Calculated properties

With optB88-vdW on rev-vdW-DF2 geometries, we obtain for an ordered monolayer of the carboxylic acid C19H38O2 (R-COOH → RCOO* + ½ H2, R = octadecyl) on bare WC(0001), ending in W (molecular coverage 4.55 nm⁻², 1 per periodic cell) (remark: this kind of calculation missed its lab check; such changes were mostly too negative; noisy by about 0.05 eV; a carboxylate has bent over, and binds through its carbon too) a work-function modification Δϕ due to the coating of -0.52 eV.

With rev-vdW-DF2//r2SCAN+rVV10, we obtain for the reaction Si-H* + SiH(NMe2)3 → Si-SiH(NMe2)2* + HNMe2 (ligand exchange on a hydrogen-ended surface) on hydrogen-terminated Si(111) surface with one H atom bonded to each topmost Si (1.15 nm² supercell) (remark: not checked against measurements; a higher saddle may lie on the way; the saddle covers only part of the step) an intrinsic activation energy (adsorbed state to transition state) of 1.20 eV, a ΔE‡ relative to separated reactants of 0.66 eV, a backward activation energy from the adsorbed product complex of 0.92 eV and an overall ΔE‡ including the desorption step (greatest rise from any state to any that follows it) of 1.20 eV.

With HSE06, we obtain for a Si dangling bond back-bonded to three C atoms near the Al2O3/4H-SiC(0001) interface (0.8 Å into the 4H-SiC from interface 1, the Si face, (0001), of 4H-SiC against Al2O3, total charge 0, reaction: Si• + HCl → Si-Cl + H) (remark: one path at one site in one model; the start was held apart, and is no minimum; a doubtful saddle; no saddle lies above both ends; not checked against measurements) a barrier for the forward reaction of 0.00 eV.

Calculations on Hf(NH3)I4(ad) → Hf(NH2)(HI)I3(ad) on HfN(100) (Hf/N-terminated) with r2SCAN+rVV10//rev-vdW-DF2 (remark: the same calculation in rev-vdW-DF2 missed its lab check) yield a forward barrier Ea,fwd, referenced to the adsorbed reactant of 1.67 eV.

Calculations on Pd in an interstitial position in rutile germanium dioxide (P42/mnm) (best-case growth conditions for incorporation, μ_Pd = 0 eV with the elemental standard state as zero) with r2SCAN with HSE06 band edges (remark: a lower state may be missing; an unsure finite-size correction; not checked against measurements) yield a defect formation energy at the valence band maximum (q = +4) of -0.33 eV and a defect formation energy at the valence band maximum (q = +3) of 0.32 eV.

With LAK on r2SCAN geometries, we obtain for a Zn atom (bonded to 4 O; 2.98 Å from the defect) at an O vacancy holding one H (charge +1; as H on metal; the missing O was bonded to 1 In and 3 Zn; nearest metals Zn at 1.8 Å, Zn at 2.0 Å, In at 2.4 Å, Zn at 2.5 Å and Zn at 3.0 Å) in amorphous In-Zn-O with In:Zn = 1:3 (remark: such values missed their lab check; a learned potential made the glass) a ⁶⁷Zn quadrupole coupling C_Q (eQV_zz/h) of -18.0 MHz.

Calculations on gaseous InH3(py) (name: trihydrido(pyridine)indium) with G0W0@ωB97X-D3(BJ)//ωB97X-D3(BJ) (remark: not checked against measurements) yield an IE of occupied level 8, numbered from the top with degenerate levels merged of 15.4 eV, an IE of occupied level 9, numbered from the top with degenerate levels merged of 15.8 eV, an IE of occupied level 10, numbered from the top with degenerate levels merged of 17.0 eV, an IE of occupied level 11, numbered from the top with degenerate levels merged of 17.1 eV, an IE of occupied level 12, numbered from the top with degenerate levels merged of 18.7 eV and an IE of occupied level 13, numbered from the top with degenerate levels merged of 21.4 eV.

With r2SCAN with semicore states, we obtain for an O atom (bonded to 2 In and 2 Zn at 1.90 to 2.24 Å) in amorphous In-Zn-O with In:Zn = 1:5 (quenched structure 5, no defects) (remark: such values missed their lab check; a learned potential made the glass) an electric quadrupole coupling constant C_Q of the O-17 nucleus of 2.65 MHz.

With r2SCAN+rVV10 on rescaled rev-vdW-DF2 geometries, we obtain for inward diffusion of H at the Al-terminated NiAl(100) surface (the most weakly bound atom of an adsorbed layer of 10.6 H atoms/nm² (7 per cell), with the others left on the surface, from its most stable site on the surface to that up to 2.15 Å deep) (remark: not checked against measurements) an overall activation barrier Ea (not ZPE-corrected) of 0.71 eV.

Calculations on the Ru-F pair (Ru on Al's site and F off-centre on a vacant Al site) in Al (Fm-3m) (108-site supercell, 4.35 Å apart, on lattice sites 2.82 Å apart, sharing no host neighbours, F beside 3 Al) with PBEsol on rescaled r2SCAN geometries (remark: the same calculation in r2SCAN missed its lab check on indium's pairs in Cu and Ag; may include binding to the vacancy beside F; may not be converged with the k-mesh) yield a pair binding energy (positive when binding is favorable) of -0.021 eV.

Calculations on substitutional Cu on the Al site in Al3InAs4 (P-43m) (ordered alloy, chemical potentials referenced to the elemental phases) with r2SCAN with HSE06 band edges + a polaron self-interaction correction (remark: not checked against measurements) yield a formation energy (EF = Eg/2) of 2.11 eV and a lowest-formation-energy charge state at midgap of -1 e.

Calculations on the gas-phase dissociation MoCl4(thf)2⁺ → MoCl3(thf)2⁺ + Cl (thf: tetrahydrofuran) with ωB97M-V//ωB97X-D3(BJ) (remark: not checked against measurements; far from the other functionals) yield a dissociation energy at 0 K of 1.58 eV.